Calculated properties

Within HSEsol, Sr3BiO3Br3 (space group R3m) is found to have a calculated bandgap of 5.22 eV.